hydroxylated m-ZrO2(-111) slab with 4.5 bridge-bonded OH per nm² of surface, Zr atom (in C5H6OZr; bonded to O and 5 C, and to 3 O of the surface) of the adsorbed product of the step (O)2Zr(C5H5)(NMe2)* + H2O → (O)2Zr(C5H5)(OH)* + HNMe2 (earlier: ZrCp(NMe2)3 binds at O-H and loses NMe2 as HNMe2, then the grafted group loses NMe2 as HNMe2 to another O-H), adsorbate coverage of 0.75 per nm² by HSE06 ΔSCF on r2SCAN+rVV10 geometries (remark: not checked against measurements; the product may have lower forms; less sure for a transition metal in a compound) => core-level Zr 3d5/2 binding-energy shift (relative to Zr bonded to 3 N and 5 C in gaseous ZrCp(NMe2)3) 0.41 eV